{"compound": "Zr4RhGe", "space_group": "I422, No. 97", "method": "DFT-r2SCAN", "σ_abs/V for a small spherical nanoparticle in water at λ = 400–700 nm [μm²/μm³]": 16, "σ_abs/V for a small spherical nanoparticle in water at λ = 700–1350 nm [μm²/μm³]": 3.9}
{"compound": "CaCuAgSi2", "space_group": "I-4m2, No. 119", "method": "DFT-r2SCAN", "σ_abs/V for a small spherical nanoparticle in water at λ = 400–700 nm [μm²/μm³]": 18, "σ_abs/V for a small spherical nanoparticle in water at λ = 700–1350 nm [μm²/μm³]": 10}
{"compound": "Zr2ZnSb3", "space_group": "P-4m2, No. 115", "method": "DFT-r2SCAN", "σ_abs/V for a small spherical nanoparticle in water at λ = 400–700 nm [μm²/μm³]": 10, "σ_abs/V for a small spherical nanoparticle in water at λ = 700–1350 nm [μm²/μm³]": 6.6}
{"compound": "LaSc2Ru", "space_group": "P4/mmm", "method": "DFT-r2SCAN", "σ_abs/V for a small spherical nanoparticle in water at λ = 400–700 nm [μm²/μm³]": 18, "σ_abs/V for a small spherical nanoparticle in water at λ = 700–1350 nm [μm²/μm³]": 4.6}
{"compound": "Ag2PS5", "space_group": "Cm, No. 8", "method": "r2SCAN+rVV10", "σ_abs/V for a small spherical nanoparticle in water at λ = 400–700 nm [μm²/μm³]": 6.2, "σ_abs/V for a small spherical nanoparticle in water at λ = 700–1350 nm [μm²/μm³]": 6.6}
{"compound": "thallium antimonide", "space_group": "C2/m, No. 12", "method": "r2SCAN+rVV10", "σ_abs/V for a small spherical nanoparticle in water at λ = 400–700 nm [μm²/μm³]": 9.0, "σ_abs/V for a small spherical nanoparticle in water at λ = 700–1350 nm [μm²/μm³]": 3.8}
{"compound": "YNbGe", "space_group": "P4/nmm, No. 129", "method": "DFT-r2SCAN", "σ_abs/V for a small spherical nanoparticle in water at λ = 400–700 nm [μm²/μm³]": 11, "σ_abs/V for a small spherical nanoparticle in water at λ = 700–1350 nm [μm²/μm³]": 4.8}
{"compound": "BaMg3Sn2", "space_group": "C2/m, No. 12", "method": "DFT-r2SCAN", "σ_abs/V for a small spherical nanoparticle in water at λ = 400–700 nm [μm²/μm³]": 11, "σ_abs/V for a small spherical nanoparticle in water at λ = 700–1350 nm [μm²/μm³]": 3.7}
{"compound": "Mg2Pd2Si3", "space_group": "C2/m, No. 12", "method": "DFT-r2SCAN", "σ_abs/V for a small spherical nanoparticle in water at λ = 400–700 nm [μm²/μm³]": 15, "σ_abs/V for a small spherical nanoparticle in water at λ = 700–1350 nm [μm²/μm³]": 5.8}
{"compound": "TiPdCu", "space_group": "Pnma", "method": "DFT-r2SCAN", "σ_abs/V for a small spherical nanoparticle in water at λ = 400–700 nm [μm²/μm³]": 10, "σ_abs/V for a small spherical nanoparticle in water at λ = 700–1350 nm [μm²/μm³]": 4.6}
{"compound": "MnTeF2", "space_group": "R-3m, No. 166", "method": "r2SCAN+U+rVV10", "σ_abs/V for a small spherical nanoparticle in water at λ = 400–700 nm [μm²/μm³]": 28, "σ_abs/V for a small spherical nanoparticle in water at λ = 700–1350 nm [μm²/μm³]": 0.74}
{"compound": "Ru4PtGa5", "space_group": "P4/mmm, No. 123", "method": "DFT-r2SCAN", "σ_abs/V for a small spherical nanoparticle in water at λ = 400–700 nm [μm²/μm³]": 17, "σ_abs/V for a small spherical nanoparticle in water at λ = 700–1350 nm [μm²/μm³]": 9.6}
{"compound": "α2-trititanium aluminide", "method": "DFT-r2SCAN", "σ_abs/V for a small spherical nanoparticle in water at λ = 400–700 nm [μm²/μm³]": 13, "σ_abs/V for a small spherical nanoparticle in water at λ = 700–1350 nm [μm²/μm³]": 4.9}
{"compound": "Y4RhSn8", "space_group": "Pmm2, No. 25", "method": "DFT-r2SCAN", "σ_abs/V for a small spherical nanoparticle in water at λ = 400–700 nm [μm²/μm³]": 15, "σ_abs/V for a small spherical nanoparticle in water at λ = 700–1350 nm [μm²/μm³]": 6.2}
{"compound": "La2PbSe", "space_group": "I41/amd, No. 141", "method": "r2SCAN+rVV10", "σ_abs/V for a small spherical nanoparticle in water at λ = 400–700 nm [μm²/μm³]": 17, "σ_abs/V for a small spherical nanoparticle in water at λ = 700–1350 nm [μm²/μm³]": 7.8}
{"compound": "NbAuZn", "space_group": "I4mm, No. 107", "method": "DFT-r2SCAN", "σ_abs/V for a small spherical nanoparticle in water at λ = 400–700 nm [μm²/μm³]": 15, "σ_abs/V for a small spherical nanoparticle in water at λ = 700–1350 nm [μm²/μm³]": 5.3}
{"compound": "BaPd2In2", "space_group": "C2/m", "method": "DFT-r2SCAN", "σ_abs/V for a small spherical nanoparticle in water at λ = 400–700 nm [μm²/μm³]": 31, "σ_abs/V for a small spherical nanoparticle in water at λ = 700–1350 nm [μm²/μm³]": 6.0}
{"compound": "LaIrZn", "space_group": "Pnma, No. 62", "method": "DFT-r2SCAN", "σ_abs/V for a small spherical nanoparticle in water at λ = 400–700 nm [μm²/μm³]": 13, "σ_abs/V for a small spherical nanoparticle in water at λ = 700–1350 nm [μm²/μm³]": 5.4}
{"compound": "Sc2Zn5Sn", "space_group": "Cmcm", "method": "DFT-r2SCAN", "σ_abs/V for a small spherical nanoparticle in water at λ = 400–700 nm [μm²/μm³]": 15, "σ_abs/V for a small spherical nanoparticle in water at λ = 700–1350 nm [μm²/μm³]": 4.5}
{"compound": "LaAu4Zn2Al", "space_group": "R-3m", "method": "DFT-r2SCAN", "σ_abs/V for a small spherical nanoparticle in water at λ = 400–700 nm [μm²/μm³]": 17, "σ_abs/V for a small spherical nanoparticle in water at λ = 700–1350 nm [μm²/μm³]": 3.8}
{"compound": "Ag2Ga3", "space_group": "Fdd2, No. 43", "method": "DFT-r2SCAN", "σ_abs/V for a small spherical nanoparticle in water at λ = 400–700 nm [μm²/μm³]": 8.4, "σ_abs/V for a small spherical nanoparticle in water at λ = 700–1350 nm [μm²/μm³]": 2.2}
{"compound": "Pt12Cu3Al", "space_group": "P4/mmm, No. 123", "method": "DFT-r2SCAN", "σ_abs/V for a small spherical nanoparticle in water at λ = 400–700 nm [μm²/μm³]": 15, "σ_abs/V for a small spherical nanoparticle in water at λ = 700–1350 nm [μm²/μm³]": 2.6}
{"compound": "hafnium", "space_group": "P63/mmc, No. 194", "method": "DFT-r2SCAN", "σ_abs/V for a small spherical nanoparticle in water at λ = 400–700 nm [μm²/μm³]": 17, "σ_abs/V for a small spherical nanoparticle in water at λ = 700–1350 nm [μm²/μm³]": 5.3}
{"compound": "Y6AgAl5", "space_group": "Cmmm, No. 65", "method": "DFT-r2SCAN", "σ_abs/V for a small spherical nanoparticle in water at λ = 400–700 nm [μm²/μm³]": 14, "σ_abs/V for a small spherical nanoparticle in water at λ = 700–1350 nm [μm²/μm³]": 3.2}